{"compound": "NbRuNiAl", "space_group": "I-4m2", "system": "at 2 GPa", "method": "PET-OMat-S (machine-learned potential)", "remark": "without LO-TO splitting", "ω_max(Γ) [cm⁻¹]": 327}
{"compound": "CsKPH", "space_group": "P3m1, no. 156", "method": "MACE-MPA-0 (machine-learned potential)", "remark": "without LO-TO splitting", "ω_max(Γ) [cm⁻¹]": 2097}
{"compound": "HfPtPdCu", "space_group": "I-4m2, no. 119", "system": "(001) in-plane biaxial strain of +2.4%, no out-of-plane cell relaxation", "method": "r²SCAN", "remark": "without LO-TO splitting", "ω_max(Γ) [cm⁻¹]": 160}
{"compound": "Hg3Mg3S5Te", "space_group": "P3m1", "system": "on the lattice of Cd3Mg3S5Te", "method": "MACE-MPA-0 (machine-learned potential)", "remark": "without LO-TO splitting", "ω_max(Γ) [cm⁻¹]": 359}
{"compound": "FePt2Ni", "space_group": "P4/mmm, no. 123", "system": "(001) in-plane biaxial strain of +1%, no out-of-plane cell relaxation", "method": "PBEsol", "remark": "without LO-TO splitting", "ω_max(Γ) [cm⁻¹]": 225}
{"compound": "Sc3SbS3", "space_group": "Cm, no. 8", "method": "PBEsol", "remark": "without LO-TO splitting", "ω_max(Γ) [cm⁻¹]": 399}
{"compound": "CuAl2Se4", "space_group": "I-42m", "method": "PET-OMAD-S (machine-learned potential)", "remark": "without LO-TO splitting", "ω_max(Γ) [cm⁻¹]": 388}
{"compound": "TaNbMo2P4", "space_group": "Amm2, no. 38", "method": "PBEsol", "remark": "without LO-TO splitting", "ω_max(Γ) [cm⁻¹]": 434}
{"compound": "Ru2Ir3Ag", "space_group": "P4/mmm", "method": "HSE06", "remark": "without LO-TO splitting", "ω_max(Γ) [cm⁻¹]": 270}
{"compound": "PSF3", "space_group": "Pmn21, no. 31", "system": "P = 0.5 GPa", "method": "PBEsol+D3", "remark": "without LO-TO splitting", "ω_max(Γ) [cm⁻¹]": 917}
{"compound": "TiAuIn2", "space_group": "P4/mmm", "system": "-1.2% uniaxial strain along [001]", "method": "HSE12s+SOC", "remark": "without LO-TO splitting", "ω_max(Γ) [cm⁻¹]": 239}
{"compound": "Cd2HgO3", "space_group": "R-3m, no. 166", "method": "r²SCAN", "remark": "without LO-TO splitting", "ω_max(Γ) [cm⁻¹]": 659}
{"compound": "SrMgSb", "space_group": "I4/mmm, no. 139", "system": "P = 2 GPa", "method": "SOGGA", "remark": "without LO-TO splitting", "ω_max(Γ) [cm⁻¹]": 244}
{"compound": "MgPd3Pt2", "space_group": "P-3m1, no. 164", "method": "r²SCAN", "remark": "without LO-TO splitting", "ω_max(Γ) [cm⁻¹]": 261}
{"compound": "Sn4STe3", "space_group": "R-3m", "system": "+1% uniaxial strain along [11-20]", "method": "PBEsol", "remark": "without LO-TO splitting", "ω_max(Γ) [cm⁻¹]": 183}
{"compound": "As2S5", "space_group": "Fdd2, no. 43", "method": "PBEsol", "remark": "without LO-TO splitting", "ω_max(Γ) [cm⁻¹]": 499}
{"compound": "Cs2BaH4", "space_group": "I4/mmm", "method": "WC", "remark": "without LO-TO splitting", "ω_max(Γ) [cm⁻¹]": 1054}
{"compound": "CdZrSeO6", "space_group": "P312, no. 149", "method": "PBEsol", "remark": "without LO-TO splitting", "ω_max(Γ) [cm⁻¹]": 671}
{"compound": "Rb2HfCl2I4", "space_group": "C2/m, no. 12", "system": "-1% [100] uniaxial strain", "method": "HSE06", "remark": "without LO-TO splitting", "ω_max(Γ) [cm⁻¹]": 288}
{"compound": "Cd2Hg2STe3", "space_group": "P3m1, no. 156", "method": "r²SCAN", "remark": "without LO-TO splitting", "ω_max(Γ) [cm⁻¹]": 261}
{"compound": "Ti6Al2O", "space_group": "Fm-3m, no. 225", "method": "MACE-MPA-0 (machine-learned potential)", "remark": "without LO-TO splitting", "ω_max(Γ) [cm⁻¹]": 437}
{"compound": "BaHgIn3", "space_group": "I-4m2, no. 119", "method": "HSE06", "remark": "without LO-TO splitting", "ω_max(Γ) [cm⁻¹]": 154}
{"compound": "Ca2AlNO2", "space_group": "Cmc21, no. 36", "method": "SevenNet-l3i5 (machine-learned potential)", "remark": "without LO-TO splitting", "ω_max(Γ) [cm⁻¹]": 789}
{"compound": "Hg2AlBiO6", "space_group": "R3, no. 146", "method": "r²SCAN", "remark": "without LO-TO splitting", "ω_max(Γ) [cm⁻¹]": 597}
{"compound": "Al7As2Sb5", "space_group": "R3m, no. 160", "system": "-1% [11-20] uniaxial strain", "method": "PBEsol", "remark": "without LO-TO splitting", "ω_max(Γ) [cm⁻¹]": 360}
{"compound": "A15 Ta3Au", "space_group": "Pm-3n, no. 223", "system": "+0.5% [001] uniaxial strain", "method": "HSE06", "remark": "without LO-TO splitting", "ω_max(Γ) [cm⁻¹]": 251}
{"compound": "PbGe7", "space_group": "Pmm2", "method": "PET-OMat-S (machine-learned potential)", "remark": "without LO-TO splitting", "ω_max(Γ) [cm⁻¹]": 264}
{"compound": "InAl3P4", "space_group": "P3m1", "method": "r²SCAN", "remark": "without LO-TO splitting", "ω_max(Γ) [cm⁻¹]": 462}
{"compound": "MgScZr2C", "space_group": "P4/mmm, no. 123", "method": "PET-OMAD-S (machine-learned potential)", "remark": "without LO-TO splitting", "ω_max(Γ) [cm⁻¹]": 519}
{"compound": "Sc3SnO", "space_group": "Pm-3m, no. 221", "method": "vdW-DF3-opt2", "remark": "without LO-TO splitting", "ω_max(Γ) [cm⁻¹]": 450}
{"compound": "HfZrN2O", "space_group": "I4mm, no. 107", "method": "LDA", "remark": "without LO-TO splitting", "ω_max(Γ) [cm⁻¹]": 814}
{"compound": "Zn2Cd3SSe4", "space_group": "Imm2", "system": "-0.75% biaxial strain in the (001) plane", "method": "HSE06", "remark": "without LO-TO splitting", "ω_max(Γ) [cm⁻¹]": 286}